{"compound": "Zn_Hf defect near the interface between amorphous HfO2 and the amorphous InGaZn4O7 beneath it", "system": "1.0 Å into the amorphous HfO2 from interface 1, at a site bonded to 5 O", "method": "HSE06", "remark": "one site in one model; a metastable level; this method missed its lab check; includes rebonding", "vertical level above valence band of amorphous InGaZn4O7 (charge +1 to 0) [eV]": 2.99, "relaxation energy after the vertical transition (charge +1 to 0) [eV]": 1.79, "mass-weighted displacement ΔQ between the charge states (+1/0) [amu^½ Å]": 15.9}